Simulation summary

cleavage of adsorbed RhCl(CO) to adsorbed RhCl plus adsorbed CO on Si-terminated MnP-type RhSi(011) (b < a < c) precovered to 15.2 Si per nm², supercell area of 1.58 nm²; r2SCAN+rVV10//rev-vdW-DF2 (remark: the same calculation in rev-vdW-DF2 missed its lab check on clean surfaces' barriers; the barrier may be too high, as the path starts above the reactants' lowest state; the clean surface was searched harder than the layer; the clean surface's value is doubtful); coverage-induced shift of the transition-state energy from its clean-surface value, both relative to the gas phase: -0.18 eV
Ge-doped BP (F-43m, 6.7×10²⁰ cm⁻³, 1.56% of P sites substituted), neutral dopants in a periodic supercell, undoped r2SCAN lattice parameters, without SOC; HSE06 on r2SCAN geometries (remark: not checked against measurements); ΔE on doping of the lowest split VBM level: -0.657 eV; spectral weight w of the lowest-lying state split from the VB edge: 10 %; doping-induced shift of the second-lowest sublevel of the split valence band edge: 0.167 eV; spectral weight in the next-to-lowest level arising from valence band edge splitting: 89 %
β-gallium oxide, Al substituting for Ga next to Ti substituting for Ga (Al_Ga–Ti_Ga), charge 0, spin 1/2, on the Ga site with 6 O at a mean 2.00 Å and the Ga site with 6 O at a mean 2.00 Å, about C1 symmetry, nucleus: Ga with 6 O at 1.93 to 2.08 Å, 3.08 Å from the atom with the most spin; HSE06 (remark: rough, as it's sensitive to the k-mesh; the isotropic part lacks core polarization); isotropic hf interaction constant a of ⁶⁹Ga: 124 MHz; dipolar hyperfine coupling T(⁶⁹Ga) (A∥ = A_iso + 2T): 1.38 MHz
breaking of the Al-P bond in a cluster model of AlP, AlCl2(H2O)-PH2, on reaction with HF in the aqueous phase, plus 3 explicit H2O, etchant conc. 1 M, route beginning with attachment of the incoming group to the metal; LC-ωPBE-D3(BJ)/SMD//B3LYP-D4 (remark: this method missed its lab check; in ωB97M-V/SMD it lies below a neighboring minimum, so is no barrier from that side; includes the metal's uptake of water; the metal may hold too few waters); Gibbs free energy of TS3 (Al-P bond cleavage) relative to the separated reactants at 25 °C: -97.2 kJ/mol
N out-diffusion at the Si-terminated C49-TiSi2(021) surface, axes a < c < b, the most weakly bound atom of an adsorbed layer of 9.8 N atoms/nm² (8 per cell), with the others left on the surface, from its most stable site up to 2.37 Å deep to that on the surface; RPBE on rescaled rev-vdW-DF2 geometries (remark: not checked against measurements; the real surface would probably be partly covered by its own adatoms; the layer reconstructs the surface, and other reconstructions may be lower; a whole plane shifted sideways, so it may depend on the slab's size; a lower route may have been missed; the highest saddle may be that of a move along the surface); overall ΔE‡ (no ZPE correction): 0.69 eV
one S atom on free-standing pristine graphene; rev-vdW-DF2 on r2SCAN+rVV10 geometries (remark: barely checked against measurements); adsorption energy at the most favorable site (isolated-atom reference, positive if exothermic): 0.84 eV
reaction Ir(MeCp)(cod)* → Ir(cyclo[C(CH2)CHCHCHCH])(cod)* + H* on Ir(211) precovered with 7.7 O per nm², 1.82 nm² cell, cod: 1,5-cyclooctadiene; RPBE//rev-vdW-DF2 (remark: an adsorbed state may be short-lived); activation barrier relative to the adsorbed reactant: 3.03 eV
one Re atom on a free-standing InSe monolayer missing one Se atom from its upper face; r2SCAN+rVV10 (remark: this method missed its lab check); adsorption energy at the most stable site, relative to the isolated atom (positive = bound): 5.70 eV; ETS − E_free atom for penetration through the sheet: -2.20 eV; E_f at the lowest-energy site (μ_Re = bulk Re): 2.26 eV; saddle-point energy for Re permeation through the sheet, relative to bulk Re: 5.76 eV; energy at the most stable site relative to an adatom on the pristine sheet: -5.05 eV; ETS for penetration vs. adatom on the pristine sheet: -1.55 eV
MoO2Br2 adsorbed on Mo(110) with an B precoverage of 23.2 nm⁻², supercell area of 1.12 nm²; RPBE//rev-vdW-DF2 (remark: the same calculation in rev-vdW-DF2 missed its lab check on clean surfaces; a ligand has nearly left the adsorbed molecule); binding energy to the surface (negative if bound): -0.44 eV
dissociation of adsorbed N2H4 into NH2NH* and H* on Ru(0001) bearing 1.3 hexafluoroacetylacetonate per nm², 1.59 nm² cell, hfac: hexafluoroacetylacetonate; r2SCAN+rVV10//rev-vdW-DF2 (remark: the same calculation in rev-vdW-DF2 missed its lab check on clean surfaces' barriers); activation barrier relative to the adsorbed reactant: 1.28 eV; activation barrier for the back reaction starting from separately adsorbed products: 1.75 eV
alpha-cristobalite SiO2 (101) surface carrying 4.9 × 10¹⁴ single silanols/cm², band of the O-H stretch of hydrogen-bonded OH bonded to Hf and Si (one mode per cell) at the reacting site before the step O-HfI3* + NH3 → O-HfI2(NH2)* + HI (earlier: HfI4 binds at O-H and loses I as HI), 1.6 nm² surface cell; PBEsol (remark: such values missed their lab check in r2SCAN+rVV10); ω_harm: 3184 cm⁻¹
amorphous InGaZnO4 of low density (4.75 g/cm³), O atom (of a hydroxyl; neighbours Ga at 1.97 Å (which has 4 O), In at 2.14 Å (5 O), Zn at 2.47 Å (4 O); H at 0.981 Å; 0.98 Å from the defect) at interstitial H (charge +1; as a hydroxyl; nearest metals Ga at 2.4 Å, In at 2.7 Å, Zn at 2.9 Å, In at 2.9 Å and Zn at 3.2 Å); LAK with a full core hole on r2SCAN geometries (remark: such values missed their lab check; a learned potential made the glass); chemical shift of the O K absorption edge onset vs. the same atom with the defect absent: 2.63 eV; shift in the center of gravity of the O K-edge absorption relative to the same atom without the defect: 0.90 eV